{"compound": "iridium oxide", "space_group": "No. 136", "system": "one C atom captured by the Ir monovacancy", "method": "PBEsol on rescaled r2SCAN geometries", "remark": "not checked against measurements", "log₁₀(N_vac/N_host) for a trapped C fraction of 0.5 at T = 100 °C": -60.0, "log₁₀(N_vac/N_host) for a trapped C fraction of 0.5 at T = 400 °C": -33.4, "log₁₀(N_vac/N_host) for a trapped C fraction of 0.5 at T = 800 °C": -21.0}
{"compound": "rutile GeO2", "space_group": "P42/mnm", "system": "Cr on Ge's site, charge -1, spin 3/2, about D2h symmetry, nucleus: Ge with 6 O at 1.86 to 1.94 Å, 3.41 Å from the atom with the most spin, mean of 4 alike", "method": "HSE06 hybrid DFT", "remark": "the isotropic part lacks core polarization", "isotropic hyperfine coupling A_iso of the ⁷³Ge nucleus [MHz]": -1.54, "⁷³Ge dipolar hyperfine constant T (A∥ = a_iso + 2T) [MHz]": -0.10}
{"compound": "the product complex of the gas-phase protolysis Sc(MeCp)3 + HI → Sc(MeCp)2I + MeCpH", "system": "singlet; MeCpH: 1-methylcyclopentadiene", "method": "ωB97X-D3(BJ)", "H-C bond distance (bond that forms during the reaction) [Å]": 1.11, "MBO of the H–C bond that forms in the reaction": 0.91}
{"compound": "H-terminated Si(110) (one H per surface Si atom)", "system": "etch step H(g) → H (on the site's neighbour Si), with the surface's Si-Si parted (the first reaction of H• near the Si-Si chain bond of (*Si)(*SiH)2SiH), 1.25 nm² surface cell", "method": "r2SCAN+rVV10", "remark": "this method missed its lab check on barriers; another bond may react more easily; no saddle was found; semilocal DFT tends to lower or remove radicals' barriers", "energy barrier measured from the path's initial state [eV]": 0.00}
{"compound": "amorphous In-Ga-Zn oxide (In:Ga:Zn = 1:4:1)", "system": "O atom (bonded to 3 Ga at 1.87 to 1.99 Å), defect-free, quenched sample 4", "method": "HSE06 on r2SCAN geometries", "remark": "such values missed their lab check; a learned potential made the glass", "¹⁷O quadrupole coupling C_Q (eQV_zz/h) [MHz]": 4.82}
{"compound": "the reaction H2O* → OH* + H* on Ir(111) precovered with 3.1 acac per nm²", "system": "1.61 nm² cell, acac: acetylacetonate", "method": "harmonic transition-state theory on r2SCAN+rVV10//rev-vdW-DF2", "remark": "the same calculation in rev-vdW-DF2 missed its lab check on clean surfaces' barriers; the layer has a lower arrangement that the search missed; the barrier may be too high, as the path starts above the reactants' lowest state; counts from the reactant's rearranged layer; the top may be too high, as its layer is in a higher form than the reactant's; the search may have missed a lower arrangement of the layer; any barrier to entering the layer is left out", "log₁₀ of the reaction probability per gas-surface collision at 300 °C, without blocking by the layer": -1.5}
{"compound": "amorphous InGaZnO_x (In/Ga/Zn molar ratio 3/1/1)", "system": "O atom (neighbours Ga at 1.81 Å (which has 4 O), Zn at 1.99 Å (4 O), In at 2.17 Å (5 O); 2.47 Å from the defect) at an O vacancy (charge +2; the missing O was bonded to 2 In, 1 Ga and 1 Zn; nearest metals Zn at 2.3 Å, In at 2.5 Å, In at 2.7 Å, Ga at 2.9 Å and In at 3.1 Å)", "method": "r2SCAN with a full core hole", "remark": "such values missed their lab check; a learned potential made the glass", "chemical shift of the O K absorption edge onset vs. the same atom with the defect absent [eV]": -0.12, "shift in the center of gravity of the O K-edge absorption relative to the same atom without the defect [eV]": -0.10}
{"compound": "(110)-oriented SrTiO3/CaTiO3 perovskite superlattice", "system": "1 and 3 cation planes in turn, stress-free, space group Pcc2, pseudocubic axes a ≤ b", "method": "DFT-LDA", "remark": "not checked against measurements; omits the quantum motion that keeps real SrTiO3 non-polar", "average Ti polar off-centering along a [Å]": 0.000, "average polar shift of Ti in the b direction [Å]": 0.000, "average polar displacement of Ti along c [Å]": 0.119}